DFT results

r²SCAN+rVV10 predicts that the (110) surface of Tl2CdGeTe4 (I-42m) (remark: about 1.2 eV more on a face of like energy) has an E_vac − E_CBM (semilocal DFT) of 3.82 eV and a semilocal ionization energy of 3.96 eV.